DFT results

When a wurtzite-phase Al0.75Sc0.25N (0001) layer between two grounded Zr-terminated ZrB2 (0001) contacts (8 cation planes thick, ordered alloy with zigzag chains of the rarer cation, AlB2-type ZrB2 strained to fit the film, abrupt single-domain model, at the interface that the polarization points away from) is calculated with r²SCAN+rVV10 (remark: not checked against measurements), the 2D density of N(film)···Zr(electrode) close contacts is 33.4 per nm², the shortest contact distance between film N and electrode Zr atoms is 2.43 Å, the mean contact distance d(N_film–Zr_electrode) is 2.53 Å, the 2D density of Al(film)···Zr(electrode) close contacts is 25.1 per nm², the shortest contact distance between film Al and electrode Zr atoms is 3.00 Å and the mean contact distance d(Al_film–Zr_electrode) is 3.01 Å.